{"formula": "amorphous HfO2 with 6.7 OH per nm², carrying the product of Mo(C6H6)2 → Mo(C6H6)* + C6H6", "case": "H2 adsorbed, 1.19 nm² cell", "xc": "rev-vdW-DF2//r2SCAN+rVV10", "remark": "not checked against measurements; one patch of a glass that a learned potential made; the precursor's own reaction is doubtful; the reference surface relaxed to a lower form", "adsorption energy of the intact molecule, negative when bound [eV]": -0.09}
{"formula": "methylated a-SiO2 slab modeling SiOCH, bearing 2.8 Si-CH3 groups and 1.4 OH groups per nm²", "case": "tricarbonyl(trimethylenemethane)ruthenium adsorbed on a full inhibitor layer of (3-aminopropyl)triethoxysilane (bound by APTES + H* → SiC7H18NO2* + C2H6O; 0.7 per nm²), 1.45 nm² surface unit cell", "xc": "optB88-vdW//r2SCAN+rVV10", "remark": "not checked against measurements; one patch of a glass that a learned potential made; the slab may have a lower form", "adsorption energy of the intact molecule, negative when bound [eV]": -0.88}
{"formula": "amorphous Ta2O5 with 4.7 OH per 100 Å² of surface", "case": "H2 adsorbed on a full inhibitor layer of ethanol (bound by EtOH + OH* → C2H5O* + H2O; 4.7 per nm²), 1.27 nm² surface unit cell", "xc": "r2SCAN+rVV10", "remark": "this method missed its lab check on layers' densities and losses; one patch of a glass that a learned potential made; the slab has a lower form", "adsorption energy of the intact molecule, negative when bound [eV]": -0.09}
{"formula": "Pt(111) (clean surface)", "case": "(1,3-cyclohexadiene)(p-cymene)ruthenium adsorbed, 1.07 nm² surface unit cell", "xc": "r2SCAN+rVV10", "remark": "crowded by its periodic images; its electronic state is in doubt; the adsorbed molecule has a nearly broken bond", "adsorption energy of the intact molecule, negative when bound [eV]": -3.45}
{"formula": "clean TiN(100) surface", "case": "Mo(CO)6 adsorbed on a full inhibitor layer of 1-octanethiol (bound by OctSH → C8H17S* + ½ H2; 5.6 per nm²), less one molecule per cell,, 1.78 nm² surface unit cell", "xc": "optB88-vdW//r2SCAN+rVV10", "remark": "not checked against measurements; its electronic state is in doubt; the reference layer relaxed to a lower form", "adsorption energy of the intact molecule, negative when bound [eV]": -0.65}
{"formula": "Mo(110) (clean surface)", "case": "H2 adsorbed on a full inhibitor layer of trimethylamine (bound by NMe3 → C3H8N* + ½ H2; 3.3 per nm²), 1.54 nm² surface unit cell", "xc": "RPBE//r2SCAN+rVV10", "remark": "r2SCAN+rVV10 missed its lab check on layers' densities and losses", "adsorption energy of the intact molecule, negative when bound [eV]": 0.01}
{"formula": "β-Si3N4(0001) slab with coverages of 6.0 nm⁻² for Si-H and 6.0 nm⁻² for NH", "case": "tricarbonyl(trimethylenemethane)ruthenium adsorbed, 1.50 nm² surface unit cell", "xc": "optB88-vdW//r2SCAN+rVV10", "remark": "not checked against measurements", "adsorption energy of the intact molecule, negative when bound [eV]": -0.65}
{"formula": "Ru(0001) (clean surface)", "case": "bis(ethylcyclopentadienyl)ruthenium adsorbed on a full inhibitor layer of CF3C2H4SH (bound by CF3C2H4SH → C3H4SF3* + ½ H2; 5.7 per nm²), 1.57 nm² surface unit cell", "xc": "r2SCAN+rVV10", "remark": "not checked against measurements", "adsorption energy of the intact molecule, negative when bound [eV]": -0.55}